Simulation summary

| Formula | System | Functional | Remark | Result |
|---|---|---|---|---|
| CO adsorbed on dried amorphous SiO2, with strained, exposed Si and 1.4 free OH per nm² | coverage 0.69 per nm², intact | ωB97M-V//r²SCAN+rVV10 | the same calculation in r2SCAN+rVV10 missed its lab check; one small patch, and a learned potential made the glass; the surface is metastable, as it has a lower form; at best metastable, as a reacted form is lower in r2SCAN+rVV10 | adsorption energy E<sub>ads</sub> (negative = exothermic) -0.25 eV |
| AlMe2Cl adsorbed on hydroxylated monoclinic HfO2(-111), with 2.3 terminal OH, 2.3 bridging OH and 2.3 H2O per nm² | coverage 0.76 per nm², intact | RPA@PBEsol//r²SCAN+rVV10 | not checked against measurements; counts from the monomer, though the vapour can be largely dimers; a bond of the surface opens | adsorption energy E<sub>ads</sub> (negative = exothermic) -2.00 eV |
| ZrCp(NMe2)3 adsorbed on hydroxylated anatase TiO2(001), with 4.7 terminal OH per nm² | coverage 0.78 per nm², intact | RPBE-D3//r²SCAN+rVV10 | not checked against measurements; the real surface's reconstruction is left out; at best metastable, as a reacted form is lower in r2SCAN+rVV10 | adsorption energy E<sub>ads</sub> (negative = exothermic) -1.03 eV |
| fluorinated wz-ZnO(10-10) (11.9 F/nm²) with adsorbed O<sub>3</sub> | coverage 0.75 per nm², intact | ωB97M-V//r²SCAN+rVV10 | not checked against measurements; the surface is metastable, as it has a lower form | adsorption energy E<sub>ads</sub> (negative = exothermic) -0.31 eV |
| Al(CH<sub>3</sub>CH(CH<sub>2</sub>)CH<sub>3</sub>)2Cl on Al/Co-terminated CoAl(110) | - | RPBE//rev-vdW-DF2 | the same calculation in rev-vdW-DF2 missed its lab check; some starts fell apart, so it may be short-lived | E<sub>ads</sub> (negative if bound) -0.20 eV; ΔE<sub>form</sub> (ref. Al(s), CH<sub>4</sub>(g), HCl(g), H<sub>2</sub>(g)) 5.05 eV |
| SiHCl<sub>3</sub> at the CH<sub>3</sub>-terminated Si(111) surface, one CH<sub>3</sub> per topmost Si | coverage 0.87 per nm², intact | RPBE-D3//r²SCAN+rVV10 | not checked against measurements | adsorption energy E<sub>ads</sub> (negative = exothermic) -0.28 eV |
| MoCp(CO)2(NO) adsorbed on Mo(110) precovered with 4.6 H per nm² | 1.75 nm² cell | optB88-vdW//rev-vdW-DF2 | the same calculation in rev-vdW-DF2 missed its lab check on clean surfaces | E<sub>ads</sub> (negative if bound) -5.89 eV |
| dicobalt hexacarbonyl tert-butylacetylene adsorbed on bare α-Al2O3(0001) | coverage 0.73 per nm², intact | rev-vdW-DF2//r²SCAN+rVV10 | not checked against measurements; a bond of the surface opens | adsorption energy E<sub>ads</sub> (negative = exothermic) -1.83 eV |
| H<sub>2</sub>S/Cl-covered GaN(0001), 3 Cl per 4 top Ga | coverage 0.95 per nm², intact | RPBE-D3//r²SCAN+rVV10 | not checked against measurements; the slab has an unscreened polarization field; a bond of the surface opens | adsorption energy E<sub>ads</sub> (negative = exothermic) -0.36 eV |
| atomic I adsorbed on Si-terminated C54-TiSi2(111) precovered with 8.8 Br per nm² | 1.36 nm² cell | rev-vdW-DF2 | this method missed its lab check on clean surfaces; the surface itself rearranges; the layer has a lower arrangement that the search missed; the search may have missed a lower arrangement of the layer; may include a further rebuilding of the surface; the layer is metastable | E<sub>ads</sub> (negative if bound) -1.80 eV; change in adsorption energy relative to the clean surface (positive = weaker binding) 0.66 eV |
| Pt(MeCp)Me3 adsorbed on amorphous Si3N4 with 4.3 NH2 and 4.3 NH per nm² | coverage 0.86 per nm², intact | r²SCAN+rVV10 | not checked against measurements; one small patch, and a learned potential made the glass; the surface is metastable, as it has a lower form | adsorption energy E<sub>ads</sub> (negative = exothermic) -0.78 eV |
| MeCHO adsorbed on amorphous Si2N2O with 1.7 NH2, 3.4 OH and 3.4 NH per nm² | coverage 0.85 per nm², intact | RPBE-D3//r²SCAN+rVV10 | not checked against measurements; one small patch, and a learned potential made the glass; the surface is metastable, as it has a lower form; at best metastable, as a reacted form is lower in r2SCAN+rVV10 | adsorption energy E<sub>ads</sub> (negative = exothermic) -0.88 eV |
| hexafluorobutadiene adsorbed on Ru(0001), with a full layer of H in fcc hollows | coverage 0.99 per nm², intact | r²SCAN+rVV10 | not checked against measurements; at best metastable, as a reacted form is lower in r2SCAN+rVV10 | adsorption energy E<sub>ads</sub> (negative = exothermic) -0.60 eV |
| O2 adsorbed on Ir(111) precovered with 2.9 PF3 per nm² | 1.03 nm² cell | optB88-vdW//rev-vdW-DF2 | the same calculation in rev-vdW-DF2 missed its lab check on clean surfaces | E<sub>ads</sub> (negative if bound) -1.59 eV; change in adsorption energy relative to the clean surface (positive = weaker binding) 0.02 eV |
| Rh(211) with adsorbed NO | - | RPBE//rev-vdW-DF2 | the same calculation in rev-vdW-DF2 missed its lab check | E<sub>ads</sub> (negative if bound) -2.38 eV; formation energy (gas-phase references: NH<sub>3</sub>, H<sub>2</sub>O, H<sub>2</sub>) 1.72 eV |
| AlMe2Cl adsorbed on fluorinated MgO(111), with 13.1 bridging F per nm² | coverage 1.09 per nm², intact | RPBE-D3//r²SCAN+rVV10 | not checked against measurements; counts from the monomer, though the vapour can be largely dimers | adsorption energy E<sub>ads</sub> (negative = exothermic) -0.51 eV |